First-principles data

Within DFT-r2SCAN, ThNiH4 (space group F-43m) is found to have a net moment of 0.0 μB/atom. AlGa2Mg2 (space group P4/mbm) was studied in DFT-PBEsol, where its net moment equals 0.0 μB/atom. Al3Li4Ge3O12I (space group P-43n) was studied in DFT-r2SCAN, where its net moment equals 0.0 μB/atom. Within DFT-HSE06, stannite Cu2HgSnSe4 (space group I-42m) is found to have a net moment of 0.0 μB/atom. Zn2NF (space group Pna21) was studied in r²SCAN+rVV10, where its net moment equals 0.0 μB/atom. SnRhTh (space group P-62m) was studied in DFT-r2SCAN, where its net moment equals 0.0 μB/atom. Within r²SCAN+rVV10, MgRbSb (space group P4/nmm) is found to have a net moment of 0.0 μB/atom. Ga4W (space group Im-3m) was studied in DFT-r2SCAN, where its net moment equals 0.0 μB/atom.